First-principles data

- clean (10-10) surface of GaN, surface Ga atom (bonded to H and 3 N; 0.1 Å below the adsorbate-free surface's top heavy atom) beside reacted B2H6 (rearranged), θ = 1.01 nm⁻²: r2SCAN ΔSCF on r2SCAN+rVV10 geometries (remark: its lab check passed, but had no case like this; other products may be lower) Ga 2p3/2 CLS relative to the substrate component 0.91 eV, initial-state contribution to the Ga 2p3/2 core-level shift relative to the substrate peak 0.78 eV, Ga 2p3/2 final-state shift vs. the substrate line 0.13 eV